## tetragonal strontium calcium telluride (Sr$_{4}$CaTe$_{5}$) [#139], (110) surface, 13.1 Å slab
LDA results
remark: doubtful: it includes the strain energy of another functional's geometry
γ$_{surf}$: 0.4 J/m^2

## triclinic copper(II) orthovanadate (Cu$_{3}$V$_{2}$O$_{8}$) [#2], Hf$_{\mathrm{V}}$, 1-in-4 replacement
HSE06 results
unit-cell edge length a: 5.246 Å
lattice parameter b: 5.484 Å
lattice constant c: 6.572 Å
average distance from the dopant site to its 4 nearest neighbors: 1.971 Å
ΔV$_{atom}$/V$_{atom}$: -0.868 %

## trigonal strontium calcium silver arsenide (SrCaAg$_{2}$As$_{2}$) [#164]
r2SCAN results
mean atomic volume: 24 A^3/atom

## orthorhombic cesium silver chloride (Cs$_{2}$AgCl) [#63], v$_{\mathrm{Cs}}^{×}$ (7-fold site), 40-atom supercell, referenced to the pure elements
MACE-MPA-0 (machine-learned potential) results
ΔE$_{f}$: 0.9 eV

## (110) monoclinic Pt-Ni-Cu compound Pt$_{4}$NiCu$_{5}$ surface [#12], 10.9 Å slab
optPBE-vdW results
vacuum work function: 5.3 eV

## Ba3SrZn3F14 [P31m]
HSE06 results
remark: doubtful: it includes the strain energy of another functional's geometry
mixing energy relative to Sr$_{4}$Zn$_{3}$F$_{14}$ and Ba$_{4}$Zn$_{3}$F$_{14}$ in the P-62m structure: -8.795 meV atom⁻¹

## tetragonal Sr$_{2}$Zn$_{4}$GeSi$_{3}$ [#115], H$_{\mathrm{i}}^{×}$, 30-atom supercell, referenced to the pure elements
PBEsol results
ΔE$_{f}$: 0.5 eV

## cubic F$_6$NaRh [Fm$\bar{3}$m], (001)-oriented surface, 8.3 Å film
LDA results
total magnetic moment per atom: 0.2 μB/atom

## trigonal potassium iron molybdenum oxide (KFeMo$_{2}$O$_{8}$) [#164], v$_{\mathrm{O}}^{×}$ (1-fold site), periodic cell with 36 atoms
r2SCAN results
remark: doubtful
theoretical largest spacing between adjacent energy levels near the Fermi level: 1.629 eV

## (11-20) rhombohedral Sr-La-Rh compound Sr$_{2}$LaRh surface [#160], 10.4 Å slab
PET-OMAD-S (machine-learned potential) results
γ$_{surf}$: 0.4 J/m^2

## tetragonal potassium platinum hydride (K$_{3}$PtH$_{5}$) [#127], Au$_{\mathrm{Pt}}$, 1-in-4 replacement
PBEsol results
substitutional energy: 2.2 eV

## hexagonal Zn$_{3}$S$_{2}$Se [#186], Te$_{\mathrm{S}}$ (site 1 of 2), 1-in-16 replacement
HSE06 results
theoretical largest spacing between adjacent energy levels near the Fermi level: 2.653 eV
theoretical gap between the highest occupied and lowest unoccupied levels: 2.653 eV

## hexagonal strontium platinum silicide (SrPt$_{3}$Si$_{2}$) [#194]
HSE06 results
remark: doubtful
electronic density of states near the Fermi level (within about 0.4 eV): 0.364 states/eV per atom

## tetragonal La$_{2}$Zr$_{2}$O$_{5}$Te$_{2}$ [#139]
r2SCAN results
formation energy: -3.1 eV per atom

## rhombohedral zirconium niobium carbide (Zr$_{6}$NbC$_{7}$) [#166], v$_{\mathrm{C}}^{×}$ (site 4 of 4), 42-atom supercell, referenced to the pure elements
r²SCAN+SOC results
remark: doubtful: it includes the strain energy of another functional's geometry
ΔE$_{f}$: 1.2 eV

## tetragonal Co-Fe compound CoFe [#99], B$_{\mathrm{i}}^{×}$, periodic cell with 32 atoms
PBEsol results
electronic density of states near the Fermi level (within about 0.4 eV): 0.848 states/eV per atom
near-E$_{F}$ spin polarization: -51.10 %
total magnetization of the cell: 67.38 Bohr magnetons
largest single-site spin moment (m$_{max}$): 2.705 Bohr magnetons

## tetragonal V-Fe-Rh compound VFeRh$_{14}$ [#123], Pt$_{\mathrm{Rh}}$ (site 4 of 5), 1-in-28 replacement
r2SCAN results
electronic density of states near the Fermi level (within about 0.4 eV): 1.077 states/eV per atom
near-E$_{F}$ spin polarization: 1.27 %
total magnetization of the cell: 7.582 Bohr magnetons
largest single-site spin moment (m$_{max}$): 3.318 Bohr magnetons

## trigonal CdZn$_{3}$S$_{3}$Se [#156], v$_{\mathrm{Cd}}^{×}$, 32-atom supercell, referenced to the pure elements
PBEsol results
ΔE$_{f}$: 3.4 eV

## (110) orthorhombic Y-Cu compound Y$_{3}$Cu$_{2}$ surface [#65], 4.2 Å slab
r2SCAN results
electronic density of states near the Fermi level (within about 0.2 eV): 1.065 states/eV per atom

## monoclinic tantalum iridium oxide (TaIrO$_{4}$) [#12]
HISS+SOC results
theoretical direct band gap: 3.928 eV

## orthorhombic Fe-Ni compound FeNi$_{6}$ [#71]
MS-PBEl results
total magnetic moment per atom: 1.0 μB/atom

## (11-20) rhombohedral Y-Ni-Zn-Sn compound YNi$_{4}$ZnSn$_{2}$ surface [#166], 6.3 Å slab
r²SCAN+rVV10 results
remark: doubtful
electronic density of states near the Fermi level (within about 0.2 eV): 0.574 states/eV per atom

## monoclinic lanthanum yttrium antimonide (LaY$_{5}$Sb$_{6}$) [#12]
r2SCAN results
average nearest-neighbor distance around Sb (CN = 6): 3.137 Å

## orthorhombic K$_{2}$TeI$_{2}$Br$_{2}$ [#69]
PBEsol results
bulk modulus B$_{0}$: 11 GPa

## orthorhombic potassium copper vanadium sulfide (K$_{2}$CuVS$_{4}$) [#70], (100) surface, 5.3 Å slab
r2SCAN results
γ$_{surf}$: 0.9 J/m^2

## trigonal titanium tungsten nitride (TiWN$_{2}$) [#156]
HSEsol results
electronic density of states near the Fermi level (within about 0.2 eV): 0.446 states/eV per atom

## rhombohedral chromium(III) chloride, nanosheet, 2 ML
LDA results
total magnetic moment per atom: 0.8 μB/atom

## Cu2GeSe3 [P31m], neutral Ge vacancy, 36-atom cell
PBEsol results
electronic density of states near the Fermi level (within about 0.4 eV): 0.424 states/eV per atom

## tetragonal lanthanum platinum aluminum silicide (LaPtAlSi$_{2}$) [#107]
PET-OMAD-S (machine-learned potential) results
G$_{VRH}$: 39.89 GPa
Young's modulus E in the Hill approximation: 106.4 GPa
single-crystal elastic constant C11: 148.8 GPa
single-crystal elastic constant C12: 84.60 GPa
single-crystal elastic constant C13: 84.95 GPa
single-crystal elastic constant C33: 156.5 GPa

## trigonal potassium dysprosium vanadium oxide (K$_{3}$DyV$_{2}$O$_{8}$) [#164], P$_{\mathrm{O}}$ (2-fold site), x_P = 12.5%
HSE06 results
remark: not the ground state
total magnetization of the cell: 6 Bohr magnetons

## rhombohedral magnesium zinc aluminum oxide (MgZnAl$_{4}$O$_{8}$) [#160], v$_{\mathrm{Al}}^{×}$ (4-fold site), 56-atom supercell, referenced to the pure elements
r2SCAN results
ΔE$_{f}$: 10.6 eV

## monoclinic calcium niobium vanadium oxide (CaNbVO$_{6}$) [#8]
HSE06 results
remark: doubtful: the cells may differ in a second way, such as a distortion that only some of them made, so their differences needn't come from the stated change
mean atomic volume: 13 A^3/atom